Simulation summary

Task: estimate the ωB97M-V//ωB97X-D3(BJ) result for the gas-phase dissociation SiFBrI2⁺ → SiFI2⁺ + Br (remark: not checked against measurements).
Answer: ΔE of dissociation at 0 K 1.75 eV

Q: What does r2SCAN give for Mo impurity in tantalum nitride (Ta4N3) [I4/mmm, #139] (an ordered alloy, rich limits set by the pure elements or spontaneous vacancies, ignoring other compounds) (remark: this method missed its lab check)?
A: The activation energy for Ta-vacancy-mediated diffusion at equilibrium under Ta-rich conditions, referenced to the most stable site is 4.88 eV and the N-rich equilibrium activation enthalpy of diffusion via V_Ta, with its most stable site as the zero of energy is 4.60 eV.

Q: What does BEEF-vdW on rescaled rev-vdW-DF2 geometries give for S substituting for one Si atom in the top layer of the Co/Si-terminated CoSi(100) surface (S relaxes off the site) (remark: the same calculation in rev-vdW-DF2 missed its lab check on pure metals; the clean slab may be magnetic)?
A: The reaction energy for substituting S for Si, consuming H2S(g) and releasing H2(g) and Si(s) is -0.02 eV.

Task: estimate the transition-state theory on rev-vdW-DF2//r²SCAN+rVV10 result for PCl3 adsorbed on Ge(100) (2×1) reconstructed surface with every dimer atom capped by one H (1.28 nm² cell, gas at 10 Pa) (remark: not checked against measurements).
Answer: log10(θ) at adsorption-desorption equilibrium for the intact molecule, 250 °C, reactions ignored -10.2

Q: What does ωB97M-V/SMD//B3LYP-D4 give for the aqueous oxidation of the Ge-Si bond of Ge(SiH3)2F-SiH3 (a cluster model of SiGe) by peracetic acid (3 further explicit waters, etchant at 1 mol/L, multistep oxidation) (remark: this method missed its lab check; ωB97M-V's barriers for Ge and SiGe are far above those from measured etch rates)?
A: The electronic part (gas phase) of the Gibbs activation barrier at 25 °C is 17.0 kJ/mol, the continuum solvation contribution to ΔG‡ at 25 °C is 8.5 kJ/mol, the ΔZPVE term in ΔG‡ (25 °C) is 3.1 kJ/mol, the thermal contribution to the activation enthalpy (excluding zero-point energy) at 25 °C is -1.9 kJ/mol and the activation entropy term −TΔS‡ at 25 °C is 58.1 kJ/mol.

Q: What does HSE06 on r²SCAN geometries give for an In atom (neighbours O at 2.15, 2.16, 2.17 and 2.17 Å; nearest metal In at 3.24 Å; 1.95 Å from the defect) with the most spin in its sphere at an O vacancy (charge +1; the missing O was bonded to 3 In; nearest metals In at 2.0 Å, In at 2.2 Å, In at 2.3 Å, In at 3.1 Å and In at 3.6 Å) in amorphous In-Ga-Zn-O (In:Ga:Zn = 10:1:1) (remark: a learned potential made the glass; it may ionize in a larger cell; this form is never the stable one in HSE06)?
A: The spin-up minus spin-down s-electron count in the atomic PAW sphere is 0.094 electrons, the p-projected spin density integrated over the atomic PAW sphere is 0.063 electrons and the atomic d spin population ρd within the PAW radius is 0.009 electrons.

Task: estimate the r²SCAN-D4/SMD//B3LYP-D4 with no outer waters result for the aqueous conversion of [RuO2(OH)(H2O)2]⁺ (trigonal bipyramidal, singlet) to [RuO2(OH)(H2O)2]⁺ (trigonal bipyramidal, triplet) (remark: not checked against measurements; a closed shell was kept, though an open one is lower).
Answer: standard Gibbs energy change at 25 °C 1.0 kJ/mol

Task: estimate the HSE06 result for the V(O)–Al(Hf) pair in ordered Hf0.5Zr0.5O2 [Pc, #7] (an ordered alloy, in its lowest form at each charge) (remark: not checked against measurements).
Answer: trace of the relaxation volume tensor for q = -1, EF at the VBM -6.0 Å^3, relaxation volume in charge state -1 with the Fermi level at the conduction band minimum -7.7 Å^3, formation energy shift per percent of tensile biaxial (001) strain, q = -1, at EF = EV 75 meV/% and strain derivative of the defect formation energy under uniaxial tension along [100], charge state -1, Fermi level at the VBM 23 meV/%

Task: estimate the transition-state theory on optB88-vdW//r²SCAN+rVV10 result for GeCl4 adsorbed on amorphous Si2N2O functionalized with NH2 at 1.7/nm², OH at 3.4/nm² and NH at 3.4/nm² (1.18 nm² cell, gas at 10 Pa) (remark: not checked against measurements; includes a surface proton's move; one patch of a glass that a learned potential made; the slab has a lower form).
Answer: log10(θ) at adsorption-desorption equilibrium for the intact molecule, 250 °C, reactions ignored -6.9

Q: What does r²SCAN on HSE06 geometries give for the O(i)–Al(Ga) pair in β-gallium sesquioxide (charge +1, spin 1/2, on the Ga site with 6 O at a mean 2.00 Å, about C1 symmetry, nucleus: O with 3 Ga at 1.89 to 2.09 Å and 1 Al at 1.96 Å, 2.54 Å from the atom with the most spin) (remark: in a test radical the isotropic part was over 25% off the all-electron value)?
A: The ¹⁷O isotropic hyperfine coupling constant is -3.27 MHz and the uniaxial hyperfine constant b of the oxygen-17 nucleus (A∥ = a + 2b) is -3.27 MHz.

Task: estimate the r2SCAN result for an O atom (bonded to 2 In and 1 Zn; 2.69 Å from the defect) at interstitial H (charge -1; as H on metal; nearest metals In at 1.8 Å, Zn at 2.0 Å, Zn at 2.4 Å, Zn at 2.5 Å and In at 3.2 Å) in amorphous InGaZnO4 of low density (5.24 g/cm³) (remark: such values missed their lab check; a learned potential made the glass; usually not the lowest form at this charge).
Answer: electric quadrupole coupling constant C_Q of the O-17 nucleus 5.29 MHz and quadrupole asymmetry parameter η 0.80

Q: What does r2SCAN give for an O atom (bonded to 2 In, 1 Ga and 1 Zn; 3.87 Å from the defect) at interstitial H (charge -1; as a hydroxyl; nearest metals Zn at 2.4 Å, Zn at 2.5 Å, In at 2.6 Å, In at 2.6 Å and In at 2.7 Å) in amorphous In-Ga-Zn oxide (In:Ga:Zn = 2:1:3) (remark: not checked against measurements; a learned potential made the glass; metals trap two of the electrons, and in HSE06 such forms are almost never as stable as charge +1; includes a lasting rearrangement of the glass; without the cell's charged background, about 0.2 eV higher per unit of positive charge; with the core hole its sign may differ)?
A: The initial-state contribution to the O 1s binding energy shift from the average over O atoms in the defect-free film is 0.74 eV and the initial-state chemical shift of the O 1s XPS binding energy from the same atom's defect-free value is -0.04 eV.

Q: What does optB86b-vdW on r²SCAN geometries give for the point defect Li(W) in tungsten mononitride [Pm-3m, #221] (rich limits set by the pure elements or spontaneous vacancies, ignoring other compounds) (remark: not checked against measurements)?
A: The Li impurity formation energy in the W-rich limit, referenced to bulk Li is 1.60 eV and the Li impurity formation energy in the N-rich limit, referenced to bulk Li is 0.52 eV.

Task: estimate the rev-vdW-DF2//r²SCAN+rVV10 result for AlMe2Cl adsorbed on fluorinated bixbyite Y2O3(111), with 9.3 F per nm² (coverage 0.52 per nm², intact) (remark: not checked against measurements; one of several forms of this termination).
Answer: adsorption energy relative to ½ [AlMe2Cl]2 -1.62 eV

Q: What does ωB97M-V//ωB97X-D3(BJ) give for the gas-phase dissociation acnac⁺ (rearranged) → CH3NCCHC(O)CH3 + CH3⁺ (parent molecule: the neutral radical of the 4-methylamino-3-penten-2-onato ligand) (remark: not checked against measurements)?
A: The ΔE of dissociation at 0 K is 5.34 eV.

Task: estimate the r²SCAN+rVV10 result for an inhibitor layer of hexafluoroacetylacetone (enol) (bound by Hhfac → C5HO2F6* + ½ H2) on clean Ru(0001) (1.57 nm² cell, 0.6 molecules per nm²).
Answer: mean O–Ru bond distance between adsorbate and surface 2.12 Å, mean C–Ru bond distance between adsorbate and surface 2.21 Å, mean Bader charge of the largest adsorbed fragment of a molecule -1.46 e and μ_cell(inhibited) − μ_cell(uninhibited), positive for the positive end outward -0.18 e Å

Q: What does HSE06 on r²SCAN geometries give for an O atom (bonded to 3 In and 1 Ga at 1.95 to 2.30 Å) in amorphous InGaO_x (In/Ga = 3/1) (defect-free, quenched sample 4) (remark: such values missed their lab check; a learned potential made the glass)?
A: The electric quadrupole coupling constant C_Q of the O-17 nucleus is -2.29 MHz.

Task: estimate the B3LYP-D4/C-PCM result for the second transition state in the aqueous cleavage of the Si-C bond of SiF3-CH(SiH3)2 (a cluster model of SiC or SiCO) by acid hydrolysis with H3O⁺ (3 further explicit waters, etchant at 1 mol/L, associative path; at this point: Si-O forms, Si-C breaks and H transfer).
Answer: Si–C distance to the leaving group 2.003 Å and imaginary frequency (absolute value) 190 cm^-1

Task: estimate the rev-vdW-DF2 result for the reaction Ni(EtCp)* → Ni* + (EtCp)* on Si-terminated NiSi2(111).
Answer: Ni-C bond length in the transition state (breaking bond) 2.74 Å, absolute value of the transition-state imaginary frequency, frozen slab 84 cm^-1, net Bader charge on the adsorbate in the activated complex -0.72 e and E_ZPE(TS) − E_ZPE(IS) -0.03 eV

Task: estimate the HSE06-D3(BJ)//r²SCAN+rVV10 result for the reaction La(OH)* + 2 F* → La vacancy + LaF2(OH)(g) at a top La atom (originally bonded to 9 F) on LaF3(0001) (1.33 nm² cell) (remark: not checked against measurements).
Answer: energy cost of releasing the etch product from the surface into the gas phase 5.97 eV

Task: estimate the optB88-vdW//rev-vdW-DF2 result for Ti(C6H6)2 adsorbed on Si-terminated C54-TiSi2(111) precovered with 15.4 Si per nm² (1.82 nm² cell) (remark: the same calculation in rev-vdW-DF2 missed its lab check on clean surfaces; the surface itself rearranges; the layer is metastable).
Answer: E_ads (negative if bound) -1.69 eV and E_ads − E_ads(clean surface), positive if weaker -0.53 eV

Task: estimate the scalar-relativistic r²SCAN result for an isolated system of one neutral selenium atom and one neutral antimony atom (lowest electronic state found, positive if the Sb end is positive).
Answer: dipole moment at R = 0.7 Å -1.98 D, dipole moment at R = 0.8 Å -2.02 D, dipole moment at R = 0.9 Å -1.39 D, dipole moment at R = 1 Å -1.08 D, dipole moment at R = 1.1 Å -0.97 D and dipole moment at R = 1.2 Å -0.94 D

Task: estimate the r2SCAN result for the (10-11)[1-210] symmetric tilt grain boundary in hcp Zr (remark: this method missed its lab check).
Answer: grain boundary energy 0.104 J/m^2 and Vxs/A 0.06 Å

Task: estimate the HSE06 result for interstitial Zn in wurtzite GaN [P63mc] (charge +2).
Answer: zinc–nitrogen distance for the 3 closest nitrogen neighbors 2.00 Å, Zn–N stretching force constant for the 3 nearest N neighbors 7.3 eV/Å², zinc–gallium distance for the 3 closest gallium neighbors 2.37 Å, Zn–Ga stretching force constant for the 3 nearest Ga neighbors 7.9 eV/Å², zinc–gallium separation for the 4th to 6th closest neighbouring gallium atoms 2.51 Å and bond-stretching force constant k between Zn and its 4th through 6th closest Ga atoms 5.7 eV/Å²